Computed values

When interstitial H at the coincidence interface of Si-terminated NiSi2(111) with O-terminated α-quartz SiO2(0001) (one solute atom per 0.88 nm², matched at 7:4 surface cells, rotated by 19.1°, SiO2 strained by 2.4% and 2.4%) is calculated with r2SCAN (remark: not checked against measurements; an idealized interface, with no sites tried inside the SiO2; the partner has distorted), the interstitial segregation energy from bulk NiSi2 at the lowest-energy segregation site (negative if exothermic) is -2.06 eV.